Computed values

LAK on r2SCAN geometries run on a-In–Ga–Zn–O with cation ratio In:Ga:Zn = 3:1:2, O atom (bonded to 2 In and 2 Zn; 3.40 Å from the defect) at interstitial H (charge -1; as H on metal; nearest metals In at 1.8 Å, In at 2.0 Å, In at 2.8 Å, In at 3.0 Å and In at 3.4 Å) (remark: such values missed their lab check; a learned potential made the glass; usually not the lowest form at this charge; includes a lasting rearrangement of the glass) finished: C_Q(¹⁷O) = 2.74 MHz
HSE06 on r2SCAN+rVV10 geometries run on AlN in the NaCl (B1) structure containing 4.17% magnesium and 4.17% zirconium on the metal sites, zero external stress, random alloy modelled by one Al44Mg2Zr2N48 SQS (remark: the same calculation in r2SCAN+rVV10 missed its lab check) finished: relative energy with respect to the wurtzite phase = 263.5 meV per formula unit